{"compound": "Al", "space_group": "Fm-3m", "system": "(001) facet, 22.1 Å film", "method": "GGA-PBEsol", "mean density of states in a window of roughly ±0.2 eV centred on EF [states/eV per atom]": 0.392}